First-principles data

* NiCo2O6 in C2/m, No. 12: HSE06 hybrid DFT largest absolute integrated magnetization in any Co atomic sphere 1.02 μB
* Sr2YAgCu2O7 in Ima2, No. 46: HSE06 hybrid DFT largest absolute integrated magnetization in any Cu atomic sphere 0.65 μB, largest absolute integrated magnetization in any O atomic sphere 0.16 μB
* CoPdTeO6 in P-31c, No. 163: HSE06 hybrid DFT largest absolute integrated magnetization in any Co atomic sphere 2.67 μB
* KNiVO4·H2O in Pmn2_1, No. 31: HSE06 hybrid DFT largest absolute integrated magnetization in any Ni atomic sphere 1.70 μB